Simulation summary

Q: What does r²SCAN+rVV10 give for the reaction Si-N + NH3 → Si-NH2 + H-N of one molecule with one Si-N bond in non-crystalline SiCN hydrogenated to 21 at.% H (cell formula Si₄₆N₃₂C₂₆H₂₈) (at one 1.86 Å bond picked as typical, with the attacked Si bonded to 2 N and 2 C, and the leaving N to 3 Si at angles of 117° and 128° to the bond, in the product) (remark: the glass is a bond-switching model; other bonds change too)?
A: The distance from the attacked Si to the leaving N is 3.22 Å, the distance from the attacked Si to the molecule's N is 1.88 Å, the distance from the molecule's N to the transferred H is 2.45 Å and the distance from the leaving N to the transferred H is 1.02 Å.

Q: What does r²SCAN+rVV10 give for the reaction Si-N + CH3OH → Si-OCH3 + H-N of one molecule with one Si-N bond in a-SiN:H ([H] = 20 at.%, cell composition Si₄₄N₆₂H₂₆) (at one 1.76 Å bond picked as typical, with the attacked Si bonded to 4 N, and the leaving N to 1 H and 2 Si at angles of 103° and 121° to the bond, in the product) (remark: the glass is a bond-switching model; the attacked bond doesn't fully break)?
A: The distance from the attacked Si to the leaving N is 1.91 Å, the distance from the attacked Si to the molecule's O is 1.78 Å, the distance from the molecule's O to the transferred H is 2.09 Å and the distance from the leaving N to the transferred H is 1.02 Å.

Q: What does r²SCAN+rVV10 give for the reaction Si-N + HF → Si-F + H-N of one molecule with one Si-N bond in amorphous phase of Si₄O₅N₂ (at one 1.84 Å bond picked for a low product, with the attacked Si bonded to 3 O and 1 N, and the leaving N to 3 Si at angles of 110° and 142° to the bond, in the product) (remark: a learned potential made the glass)?
A: The distance from the attacked Si to the leaving N is 3.64 Å, the distance from the attacked Si to the molecule's F is 1.60 Å, the distance from the molecule's F to the transferred H is 1.77 Å and the distance from the leaving N to the transferred H is 1.01 Å.

Task: estimate the r²SCAN+rVV10 result for the reaction Si-N + H2O → Si-OH + H-N of one molecule with one Si-N bond in amorphous Hf2Si2O5N2 (at one 1.7 Å bond picked as typical, with the attacked Si bonded to 2 O and 2 N, and the leaving N to 3 Si at angles of 122° and 123° to the bond, with the molecule beside it, before it reacts) (remark: a learned potential made the glass; other bonds change too).
Answer: distance from the attacked Si to the leaving N 1.70 Å, distance from the attacked Si to the molecule's O 4.85 Å, distance from the molecule's O to the transferred H 0.97 Å and distance from the leaving N to the transferred H 4.87 Å

Task: estimate the r²SCAN+rVV10 result for the reaction Si-N + NH3 → Si-NH2 + H-N of one molecule with one Si-N bond in amorphous phase of Si₂N₂O (encounter complex before reaction at one 1.79 Å bond selected for a low-lying TS, attacked Si centre with 4 N ligands, departing N linked to 3 Si at 93° and 156° to that bond) (remark: a learned potential made the glass).
Answer: distance from the attacked Si to the leaving N 1.91 Å, distance from the attacked Si to the molecule's N 1.91 Å, distance from the molecule's N to the transferred H 1.02 Å and distance from the leaving N to the transferred H 2.37 Å

Q: What does r²SCAN+rVV10 give for the reaction Si-N + HF → Si-F + H-N of one molecule with one Si-N bond in amorphous phase of Si₃N₄ (product, from one representative scissile bond (1.74 Å) with the attacked Si centre bound to 4 N and the leaving-group N bound to 3 Si at 109° and 130° to the scissile bond) (remark: a learned potential made the glass; the molecule splits at another bond first; the attacked bond doesn't fully break)?
A: The distance from the attacked Si to the leaving N is 1.90 Å, the distance from the attacked Si to the molecule's F is 1.73 Å, the distance from the molecule's F to the transferred H is 1.89 Å and the distance from the leaving N to the transferred H is 1.03 Å.

Task: estimate the r²SCAN+rVV10 result for the reaction Si-N + H2O → Si-OH + H-N of one molecule with one Si-N bond in non-crystalline SiCN hydrogenated to 39 at.% H (cell formula Si₃₆N₂₂C₂₈H₅₄) (at one 1.79 Å bond picked for a low product, with the attacked Si bonded to 4 N, and the leaving N to 3 Si at angles of 112° and 127° to the bond, with the molecule beside it, before it reacts) (remark: the glass is a bond-switching model).
Answer: distance from the attacked Si to the leaving N 1.80 Å, distance from the attacked Si to the molecule's O 1.98 Å, distance from the molecule's O to the transferred H 1.05 Å and distance from the leaving N to the transferred H 2.56 Å

Q: What does r²SCAN+rVV10 give for the reaction Si-N + H2 → Si-H + H-N of one molecule with one Si-N bond in Si-rich a-SiN:H with 13 at.% H (Si₅₂N₅₆H₁₆ model) (at one 1.79 Å bond picked as typical, with the attacked Si bonded to 1 H, 2 N and 1 Si, and the leaving N to 3 Si at angles of 108° and 115° to the bond, in the product) (remark: the glass is a bond-switching model)?
A: The distance from the attacked Si to the leaving N is 2.73 Å, the distance from the attacked Si to the molecule's attacking H is 1.48 Å, the distance from the molecule's attacking H to the transferred H is 2.21 Å and the distance from the leaving N to the transferred H is 1.04 Å.

Q: What does r²SCAN+rVV10 give for the reaction Si-N + H2O → Si-OH + H-N of one molecule with one Si-N bond in non-crystalline SiOCN with 11 atom % H (represented by Si₄₀O₄₀N₁₈C₁₀H₁₄) (at one 1.73 Å bond picked for a low transition state, with the attacked Si bonded to 2 O, 1 N and 1 C, and the leaving N to 3 Si at angles of 107° and 135° to the bond, with the molecule beside it, before it reacts) (remark: the glass is a bond-switching model)?
A: The distance from the attacked Si to the leaving N is 1.73 Å, the distance from the attacked Si to the molecule's O is 3.14 Å, the distance from the molecule's O to the transferred H is 0.98 Å and the distance from the leaving N to the transferred H is 3.32 Å.